Crystal & Space group & System & Theory & Result \\
\hline
Cs$_{2}$HfCl$_{3}$Br$_{3}$ & R3m & under 3 GPa & HSE06 & calculated minimum direct band gap 4.328 eV \\
orthorhombic Re2RuPtSi2 & Pmn21, no. 31 & (010) plane strained biaxially by +1.6% & PBEsol & longest center-to-vertex distance in the Re coordination polyhedron 2.573 angstrom \\